{"compound": "substitutional carbon defect (C_Si) near the SiO2-on-SiC interface (4H polytype, (11-20) plane)", "system": "6.8 Å into the 4H-SiC from interface 1, at a site bonded to 4 C", "method": "TASK", "remark": "one site in one model; shallow levels aren't counted", "stable charge state across the 4H-SiC band gap [e]": 0.00}